DFT results

We ran rVV10 on tin sesquioxide (space group R$\bar{3}$, No. 148) (-1.2% biaxial strain in the (0001) plane) and found that its E$_{strain}$ is 2.646 meV/atom and its direction-averaged in-plane stress σ$_{ip}$ (positive for tension) is -2.059 GPa.
We ran DFT-r2SCAN on BaMg$_2$As$_2$ (space group I4/mmm, No. 139) and found that its calculated VBM–CBM gap is 0.95 eV.